Calculated properties

crystal & case & theory & remark & isotropic component of the ¹⁷O hyperfine tensor [MHz] & principal value of A(¹⁷O) with the smallest magnitude [MHz] & ¹⁷O hyperfine principal value (intermediate in magnitude) [MHz] & oxygen-17 principal hyperfine parameter A of largest magnitude [MHz] \\
\hline
amorphous InGaZnO4 of low density (5.24 g/cm³) & O atom (neighbours Ga at 2.01 Å (which has 5 O), Zn at 2.07 Å (5 O), In at 2.16 Å (4 O), In at 2.35 Å (6 O); 2.1 Å from the defect) at an O vacancy (charge +1; the missing O was bonded to 2 In and 1 Ga; nearest metals In at 1.9 Å, In at 2.0 Å, Ga at 2.1 Å, Ga at 2.9 Å and In at 3.5 Å) & HSE06 on r²SCAN geometries & not checked against measurements; a learned potential made the glass; this form is never the stable one in HSE06 & -90.0 & -73.0 & -73.0 & -123 \\